Calculations on the (10-10) surface of Hf3GeC2 [P63/mmc] with r2SCAN yield a specific surface energy of 1.99 J m-2. With r2SCAN+rVV10, we obtain for Ce2SeS [P4/mmm] (remark: the magnetic order is undecided) a magnetization M of 0.00 μB/atom. Calculations on orthorhombic Rb2SrBr4 [Cmce, no. 64] with an estimate of Ce³⁺'s light (r2SCAN+U ΔSCF and a learned potential's force constants, scaled to measurement) (remark: in a strongly distorted host) yield an estimated Ce³⁺ 5d→4f emission energy of 3.28 eV. Calculations on P on Se's site in Mg4ZnSe5 [R3m] with the study of a defect (r2SCAN+rVV10, against HSE06's band edges) yield a defect formation energy for a midgap Fermi level, minimized over the allowed atomic chemical potentials of 1.48 eV. Calculations on cubic LiBa4B3N6 [Im-3m, no. 229] with r2SCAN yield a volume of 17.3 Å³/atom. With r2SCAN, we obtain for rhombohedral ZnAlSbTe [R3m, no. 160] a volume of 29.1 Å³/atom. Calculations on the (111) monoclinic Cs3HTe2 surface [P21/c, no. 14] with r2SCAN+rVV10 (remark: perhaps lowered by a distortion) yield a specific surface energy of 0.27 J m-2. Calculations on orthorhombic NH3BH3 [Cmc21, no. 36] with r2SCAN yield a high-frequency dielectric constant ε∞ (r2SCAN) of 2.42. With HSE06, we obtain for tetragonal CuHg2BSe4 [I-4, no. 82] a calculated energy gap of 0.76 eV. Calculations on orthorhombic Pt3Ge2 [Cmcm, no. 63] with r2SCAN yield a ΔHf of -0.43 eV atom⁻¹. With r2SCAN, we obtain for hexagonal PrCu4Al [P-6m2, no. 187] a ρ of 7.31 g/cm3, a decomposition energy (negative if stable) of 71 meV atom⁻¹ and a N(EF) of 0.55 per eV per atom. Calculations on the (01-18) surface of CuInO3 [R3m] with r2SCAN yield a specific surface energy of 0.94 J m-2.